Formula & Space group & Theory & Energy of formation [eV per atom] \\
\hline
YCuSe2 & C2/m & PBEsol & -1.24 \\